We ran optB88-vdW on Ta4AlC3 in P63/mmc and found that its density of states within about 0.4 eV of the Fermi energy is 0.313 states/eV per atom. When tetragonal ScTiPd6 in #123 is calculated with rev-vdW-DF2 (remark: doubtful), the density of states within about 0.4 eV of the Fermi energy is 0.589 states/eV per atom. When trigonal Sn5Ge6Si5 in #156 is calculated with DFT (LDA), the density of states within about 0.4 eV of the Fermi energy is 0.128 states/eV per atom. We ran BEEF-vdW on Bi_Ga in D03 Fe3Ga (1/8 substitution) and found that its density of states within about 0.4 eV of the Fermi energy is 0.949 states/eV per atom, its spin polarisation in the vicinity of the Fermi level is -45.72 %, its net spin magnetic moment per cell is 52.74 μ_B and its maximum site-projected spin moment is 2.500 μ_B. When cubic Co21Ga2B6 in #225 is calculated with HISS (remark: doubtful: the cells may be in different spin or electronic states, so their differences needn't come from the stated change), the density of states within about 0.4 eV of the Fermi energy is 0.295 states/eV per atom, the spin polarisation in the vicinity of the Fermi level is -19.82 % and the maximum site-projected spin moment is 2.345 μ_B. When Sr_Ti (15-fold site) in hexagonal Ti5Ge3 in #193 (1/20 substitution) is calculated with r²SCAN+SOC, the density of states within about 0.4 eV of the Fermi energy is 0.692 states/eV per atom. We ran DFT-PBEsol on I_Te in orthorhombic Y3SnTe2 in #71 (10% I doping) and found that its density of states within about 0.4 eV of the Fermi energy is 0.378 states/eV per atom. When a neutral C interstitial in TaPd6Te in P4/mmm (32-atom cell) is calculated with DFT-r2SCAN, the density of states within about 0.4 eV of the Fermi energy is 0.445 states/eV per atom. We ran HSEsol on C_B in hexagonal TbIr3B2 in #191 (1/12 substitution) and found that its density of states within about 0.4 eV of the Fermi energy is 0.233 states/eV per atom, its spin polarisation in the vicinity of the Fermi level is -1.75 %, its net spin magnetic moment per cell is 36.01 μ_B and its maximum site-projected spin moment is 6.035 μ_B. We ran DFT-PBEsol on monoclinic Au7Ag5 in #12 and found that its density of states within about 0.4 eV of the Fermi energy is 0.271 states/eV per atom. When Gd substituting for In in AuIn2 in Fm-3m (1 in 16) is calculated with PBEsol+U+SOC (remark: doubtful), the density of states within about 0.4 eV of the Fermi energy is 0.363 states/eV per atom. We ran vdW-DF3-opt1 on As_Sn in tetragonal La9AlSn2 in #123 (1/4 substitution) and found that its density of states within about 0.4 eV of the Fermi energy is 1.228 states/eV per atom. We ran DFT-PBEsol on neutral V_Co (site 3 of 3) in orthorhombic WRhCo2 in #38 (32 atoms per supercell) and found that its density of states within about 0.4 eV of the Fermi energy is 0.817 states/eV per atom, its spin polarisation in the vicinity of the Fermi level is -4.60 %, its net spin magnetic moment per cell is 4.03 μ_B and its maximum site-projected spin moment is 0.466 μ_B. We ran HISS on Rb2WClBr5 in I4mm and found that its density of states within about 0.4 eV of the Fermi energy is 0.027 states/eV per atom. We ran DFT-HSE06 on Zn_Mg in tetragonal MgScCo4B4 in #123 (1/4 substitution) and found that its density of states within about 0.4 eV of the Fermi energy is 0.216 states/eV per atom. When hexagonal BaW3Se3 in #176 is calculated with optPBE-vdW (remark: doubtful), the density of states within about 0.4 eV of the Fermi energy is 0.381 states/eV per atom. When Co_Ru in tetragonal RuIr6Ga in #123 (1/4 substitution) is calculated with DFT-HSE06, the density of states within about 0.4 eV of the Fermi energy is 0.522 states/eV per atom, the spin polarisation in the vicinity of the Fermi level is 3.37 %, the net spin magnetic moment per cell is 2.891 μ_B and the maximum site-projected spin moment is 2.449 μ_B. When orthorhombic PdCu5 in #65 is calculated with DFT (LDA), the density of states within about 0.4 eV of the Fermi energy is 0.309 states/eV per atom. When Mn_V (next to 1 Al, 7 Cr and 6 V) in monoclinic V6Cr5Al in #12 (1/12 substitution) is calculated with DFT-HSE06, the density of states within about 0.4 eV of the Fermi energy is 0.541 states/eV per atom. We ran DFT-HSE06 on Sb_Si in monoclinic LaAuZn2Si in #5 (1/5 substitution) and found that its density of states within about 0.4 eV of the Fermi energy is 0.284 states/eV per atom. We ran DFT-r2SCAN on Ga_Ti in Heusler TiCu2Al (12.5% Ga doping) and found that its density of states within about 0.4 eV of the Fermi energy is 0.387 states/eV per atom. When monoclinic Si11C3 in #8 is calculated with HISS+SOC, the density of states within about 0.4 eV of the Fermi energy is 0.036 states/eV per atom. When Fe substituting for V in Ti2V2C3N in R-3m (1 in 8) is calculated with DFT-r2SCAN, the density of states within about 0.4 eV of the Fermi energy is 0.376 states/eV per atom. When WAl5 in P6322 is calculated with SG4, the density of states within about 0.4 eV of the Fermi energy is 0.193 states/eV per atom.